{"formula": "InGaAlN3", "sg": "#156", "case": "-2% equibiaxial strain in (11-20)", "xc": "B1WC", "calculated minimum direct energy gap [eV]": 1.984}
{"formula": "LiLaO2", "sg": "#166", "xc": "DSH", "calculated minimum direct energy gap [eV]": 6.434}
{"formula": "Mg2CdZnSe4", "sg": "#8", "case": "(001)-plane biaxial strain: +1.6%, cell clamped out of plane", "xc": "rMGGAC", "calculated minimum direct energy gap [eV]": 2.849}
{"formula": "AgSn2Br5", "sg": "#15", "xc": "MGGAC", "calculated minimum direct energy gap [eV]": 3.169}
{"formula": "CdHgS2", "sg": "R3m", "case": "at 4.5 GPa", "xc": "HSE", "calculated minimum direct energy gap [eV]": 1.128}
{"formula": "chalcopyrite CuBSe2", "sg": "#122", "case": "uniaxial [110] strain of +3%, laterally clamped", "xc": "RS-DDH", "calculated minimum direct energy gap [eV]": 2.256}
{"formula": "Al5P2AsN2", "sg": "#119", "case": "pressurized to 1.5 GPa", "xc": "HSE", "calculated minimum direct energy gap [eV]": 2.498}
{"formula": "SnB2TiO6", "sg": "#148", "case": "+0.8% equibiaxial strain in (11-20)", "xc": "r²SCAN", "calculated minimum direct energy gap [eV]": 2.325}
{"formula": "Ga2AlSb3", "sg": "P3m1", "xc": "HSE", "calculated minimum direct energy gap [eV]": 0.797}
{"formula": "Sr2HgO2Cl2", "sg": "#12", "xc": "B3PW91", "calculated minimum direct energy gap [eV]": 5.658}
{"formula": "Li2ZnIn2Se4S", "sg": "#8", "xc": "HSE", "calculated minimum direct energy gap [eV]": 2.485}
{"formula": "bismuthinite (bismuth sulfide)", "sg": "#62", "case": "(100)-plane biaxial strain: +1.5%, cell clamped out of plane", "lab value": "Bi2S3 (Pnma): smallest direct gap 1.7 eV (electrodeposited film)", "xc": "evGW0@r2SCAN", "calculated minimum direct energy gap [eV]": 2.020}